compound; space group; case; theory; remark; quadrupolar coupling constant of ⁹¹Zr [MHz]
monoclinic zirconium(IV) oxide; P2₁/c; Cu atom occupying a Zr lattice site, charge +2, spin 3/2, about C1 symmetry, nucleus: Zr with 7 O at 2.04 to 2.36 Å, 2.36 Å from the atom with the most spin; PBEsol on HSE06 geometries; "not checked against measurements; a lower, rearranged state exists; the ground state is unsure"; -31.1